Computed values

Task: estimate the r2SCAN result for the (110) Ba₄GeBr₄ surface (space group C2/m) (13.5 Å thick).
Answer: ionization energy 2.82 eV

Task: estimate the HSE06 result for Ni₆Ag₂CoCu₃Sn₄ (space group Cm).
Answer: calculated band gap 0.00 eV

Q: What does RPA@r2SCAN give for Ca₂CdCuO₄ (space group Cmmm)?
A: The energy of mixing from CaCuO2 and CaCdO2 in the P4/mmm structure is -10.81 meV/atom.

Task: estimate the PET-OMat-S (machine-learned potential) result for Hf₂MnRh (space group P4/mmm) (remark: without LO-TO splitting).
Answer: highest zone-center phonon 233 cm⁻¹

Task: estimate the HSE06 result for the (101) NaAlPo₂ surface (space group I4/mcm) (10.7 Å thick).
Answer: calculated band gap 1.75 eV

Q: What does PBEsol give for Na₃LuCl₆ (space group R-3) (remark: without LO-TO splitting)?
A: The highest zone-center phonon is 275 cm⁻¹.

Q: What does OFR2 give for Hf₄GaSi (space group I422)?
A: The volume is 18.7 Å³ per atom.

Q: What does PBEsol give for SrAuP (space group I-4m2)?
A: The volume is 22.6 Å³ per atom.

Task: estimate the AM05 result for La_Ca in CaPd₄P₂ (space group P4₂/mnm) (1 out of 4).
Answer: density of states within about 0.4 eV of the Fermi level 0.537 states/eV per atom

Task: estimate the rev-vdW-DF2 result for W₂VMoS₂Te₅Se (space group P1).
Answer: formation energy -0.39 eV per atom

Q: What does r2SCAN+rVV10 give for the (100) MnAuO₃ surface (space group P2₁/m) (13.3 Å thick) (remark: not the ground state)?
A: The largest spin moment on one atom is 3.366 μB.

Q: What does PET-MAD-S 1.6 (machine-learned potential) give for Ti₄Ta₃MoC₆ (space group P1)?
A: The transverse speed of sound in a polycrystal is 3.624 km/s and the elastic Debye temperature is 524.2 K.

Q: What does r2SCAN+D3(BJ)-ATM give for Mg₃YZn₃ (space group P6₃/m)?
A: The volume is 19.6 Å³ per atom.

Q: What does PET-OMAD-S (machine-learned potential) give for MgHf₂Zr (space group P4mm)?
A: The elastic constant C44 is 54.52 GPa, the Poisson's ratio (Hill average) is 0.297, the longitudinal speed of sound in a polycrystal is 3.718 km/s, the transverse speed of sound in a polycrystal is 1.998 km/s and the elastic Debye temperature is 237.5 K.

Q: What does r2SCAN+rVV10 give for N substituting for O in La2OS2 (space group Ibam) (1 in 6)?
A: The net spin moment of the cell is 1 μB and the largest spin moment on one atom is 0.602 μB.

Task: estimate the r2SCAN result for K₂PuCl₆ (space group C2/m) (remark: doubtful: the cells may be in different spin or electronic states, so their differences needn't come from the stated change).
Answer: largest spin moment on one atom 4.332 μB